DFT results

CoSnCl5F (space group P1) by r2SCAN meta-GGA -> largest spin moment on one atom 2.611 μB
MnTe (space group Cmc2_1), under biaxial strain of +2.4% in the (100) plane, other dimensions fixed by optB88-vdW+U+SOC -> largest spin moment on one atom 4.518 μB, largest orbital moment on one atom, in size 0.016 μB; vs measured: unstrained MnTe (NiAs type, P63/mmc): ordered moment 5 μB (for Mn)
CuFeI4 (space group I-4) by TASK (remark: not the ground state) -> largest spin moment on one atom 3.831 μB
Ba2V2Se2OF2 (space group I4/mmm) by PBEsol+SOC (remark: not the ground state) -> largest spin moment on one atom 2.111 μB, largest orbital moment on one atom, in size 0.011 μB